Calculated properties

When a (110)-oriented surface of monoclinic intermetallic Ti₄TaAl₅ [#10] (t_film = 5.2 Å) is calculated with optB88-vdW, the average DOS within approximately ±0.2 eV of the Fermi level is 1.358 states/eV per atom. When a neutral vacant Ga site (Va_Ga) (site 1 of 2) in monoclinic ordered In₀.₅Ga₀.₃₇₅Al₀.₁₂₅P [#8] (32 atoms/cell) is calculated with DFT (LDA) (remark: doubtful: the moment doesn't fit the electron count, so bands are partly filled on this k-mesh), the calculated largest gap near E_F is 0.606 eV and the calculated energy of the lowest unoccupied state relative to the highest occupied state is 0.000 eV. We ran DFT-r2SCAN on a (0001)-oriented slab of intermetallic Ni₂Sn₃ (thickness: approx. 12 Å) and found that its WF is 4.0 eV. When trigonal Ba₂CaScTi₂O₉ [#164] is calculated with SevenNet-0 (machine-learned potential) (remark: doubtful: the cell and its end members may not have kept one structure), the formation energy referenced to the P-3m1 phases of Ba₃ScTi₂O₉ and Ca₃ScTi₂O₉ is 8.146 meV/atom. When a (100)-oriented slab of MgSnP (magnesium tin phosphide) (thickness: approx. 9 Å, indexing: ordered cell, substitution: Cd for outermost Mg) is calculated with DFT-PBEsol, the average nearest-neighbor distance is 2.500 angstrom, the distance between the outermost atomic planes is 7.080 angstrom and the shortest interatomic distance between a substituted site and the remainder of the film is 2.453 angstrom. When a Hg-on-Cd substitution (Hg_Cd) in orthorhombic CdZnGeO₄ [#63] (1 out of 4) is calculated with AM05, the calculated largest gap near E_F is 0.810 eV and the calculated energy of the lowest unoccupied state relative to the highest occupied state is 0.810 eV. We ran rVV10 on a Cl-on-S substitution (Cl_S) (site 2 of 4) in hexagonal ordered Ta₀.₅Nb₀.₅WS₄ [#187] (1 out of 24) and found that its average DOS within approximately ±0.4 eV of the Fermi level is 0.456 states/eV per atom. We ran r2SCAN+SOC on BaIn2Ga [Amm2] and found that its calculated bandgap is 0.0 eV.